## ClCo2La2 (space group P-6m2, hexagonal)
DFT-r2SCAN results
electric field gradient V_zz at La: -1.39 ×10²¹ V/m²
lanthanum electric field gradient (EFG) asymmetry parameter: 0.00
magnitude of C_Q(La): 6.91 MHz
highest nuclear quadrupole resonance frequency of lanthanum: 1.48 MHz
electric field gradient V_zz at Cl: 0.94 ×10²¹ V/m²
chlorine electric field gradient (EFG) asymmetry parameter: 0.00

## Li3S4TiTl (space group P-43m, cubic)
r²SCAN+rVV10 results
electric field gradient V_zz at Li: -0.063 ×10²¹ V/m²
lithium electric field gradient (EFG) asymmetry parameter: 0.00
magnitude of C_Q(Li): 0.061 MHz
highest nuclear quadrupole resonance frequency of lithium: 0.030 MHz
electric field gradient V_zz at Tl: 0.00 ×10²¹ V/m²
electric field gradient V_zz at Ti: 0.00 ×10²¹ V/m²

## Pd5SnZr (space group P4/mmm, tetragonal)
DFT-r2SCAN results
electric field gradient V_zz at Zr: 0.19 ×10²¹ V/m²
zirconium electric field gradient (EFG) asymmetry parameter: 0.00
magnitude of C_Q(Zr): 0.808 MHz
highest nuclear quadrupole resonance frequency of zirconium: 0.242 MHz
electric field gradient V_zz at Sn: -3.45 ×10²¹ V/m²
tin electric field gradient (EFG) asymmetry parameter: 0.00

## Ga2Hf2Ir (space group P4/mnc, tetragonal)
DFT-r2SCAN results
electric field gradient V_zz at Hf: -17.9 ×10²¹ V/m²
hafnium electric field gradient (EFG) asymmetry parameter: 0.32
magnitude of C_Q(Hf): 1455 MHz
highest nuclear quadrupole resonance frequency of hafnium: 308 MHz
electric field gradient V_zz at Ga: 1.79 ×10²¹ V/m²
gallium electric field gradient (EFG) asymmetry parameter: 0.62

## AgBa8Pd5 (space group I-4, tetragonal)
DFT-r2SCAN results
electric field gradient V_zz at Ag: -4.19 ×10²¹ V/m²
silver electric field gradient (EFG) asymmetry parameter: 0.00

## Ca2ThSi8O20 (space group I422)
DFT-r2SCAN results
electric field gradient V_zz at Ca: -5.37 ×10²¹ V/m²
calcium electric field gradient (EFG) asymmetry parameter: 0.76
magnitude of C_Q(Ca): 5.29 MHz
highest nuclear quadrupole resonance frequency of calcium: 1.06 MHz
electric field gradient V_zz at Th: 44.9 ×10²¹ V/m²
thorium electric field gradient (EFG) asymmetry parameter: 0.00

## As2MnPd7Sb2 (space group I4/mmm, tetragonal)
DFT-r2SCAN results
electric field gradient V_zz at Mn: -0.21 ×10²¹ V/m²
manganese electric field gradient (EFG) asymmetry parameter: 0.00
magnitude of C_Q(Mn): 1.71 MHz
highest nuclear quadrupole resonance frequency of manganese: 0.514 MHz
electric field gradient V_zz at Sb: -6.93 ×10²¹ V/m²
antimony electric field gradient (EFG) asymmetry parameter: 0.00

## tetragonal perovskite NO2SrTa
DFT-r2SCAN results
electric field gradient V_zz at N: -3.08 ×10²¹ V/m²
nitrogen electric field gradient (EFG) asymmetry parameter: 0.00
magnitude of C_Q(N): 1.52 MHz
highest nuclear quadrupole resonance frequency of nitrogen: 1.14 MHz

## Y5Zn2Sb (space group I4/mcm)
DFT-r2SCAN results
electric field gradient V_zz at Zn: -4.73 ×10²¹ V/m²
zinc electric field gradient (EFG) asymmetry parameter: 0.31
magnitude of C_Q(Zn): 13.9 MHz
highest nuclear quadrupole resonance frequency of zinc: 4.11 MHz
electric field gradient V_zz at Sb: -6.28 ×10²¹ V/m²
antimony electric field gradient (EFG) asymmetry parameter: 0.00

## Cl6LiMoNa (space group P-31c, trigonal)
r²SCAN+U results
electric field gradient V_zz at Na: -0.175 ×10²¹ V/m²
sodium electric field gradient (EFG) asymmetry parameter: 0.00
magnitude of C_Q(Na): 0.441 MHz
highest nuclear quadrupole resonance frequency of sodium: 0.221 MHz
electric field gradient V_zz at Li: 0.00 ×10²¹ V/m²
electric field gradient V_zz at Mo: 15.6 ×10²¹ V/m²

## Sr2InZrO6 (space group P21/c)
DFT-r2SCAN results
electric field gradient V_zz at Sr: -4.16 ×10²¹ V/m²
strontium electric field gradient (EFG) asymmetry parameter: 0.43
magnitude of C_Q(Sr): 30.7 MHz
highest nuclear quadrupole resonance frequency of strontium: 5.04 MHz
electric field gradient V_zz at In: 1.23 ×10²¹ V/m²
indium electric field gradient (EFG) asymmetry parameter: 0.70

## TlInW2O8 (space group C2/c)
DFT-r2SCAN results
electric field gradient V_zz at W: 20.5 ×10²¹ V/m²
tungsten electric field gradient (EFG) asymmetry parameter: 0.72

## CaLa4Mg5 (space group P4/mmm, tetragonal)
DFT-r2SCAN results
electric field gradient V_zz at Ca: -0.76 ×10²¹ V/m²
calcium electric field gradient (EFG) asymmetry parameter: 0.00
magnitude of C_Q(Ca): 0.746 MHz
highest nuclear quadrupole resonance frequency of calcium: 0.160 MHz

## LaCu3Si (space group I4mm)
DFT-r2SCAN results
electric field gradient V_zz at La: 2.51 ×10²¹ V/m²
lanthanum electric field gradient (EFG) asymmetry parameter: 0.14
magnitude of C_Q(La): 12.5 MHz
highest nuclear quadrupole resonance frequency of lanthanum: 2.67 MHz
electric field gradient V_zz at Si: 1.46 ×10²¹ V/m²
silicon electric field gradient (EFG) asymmetry parameter: 0.01

## NaSeTl (space group Pnma, orthorhombic)
r²SCAN+rVV10 results
electric field gradient V_zz at Na: -0.58 ×10²¹ V/m²
sodium electric field gradient (EFG) asymmetry parameter: 0.53
magnitude of C_Q(Na): 1.46 MHz
highest nuclear quadrupole resonance frequency of sodium: 0.763 MHz
electric field gradient V_zz at Tl: -5.41 ×10²¹ V/m²
thallium electric field gradient (EFG) asymmetry parameter: 0.31

## Rb2PdTe2 (space group Immm)
r²SCAN+rVV10 results
electric field gradient V_zz at Rb: 3.64 ×10²¹ V/m²
rubidium electric field gradient (EFG) asymmetry parameter: 0.40
magnitude of C_Q(Rb): 11.8 MHz
highest nuclear quadrupole resonance frequency of rubidium: 6.03 MHz
electric field gradient V_zz at Te: -30.7 ×10²¹ V/m²
tellurium electric field gradient (EFG) asymmetry parameter: 0.01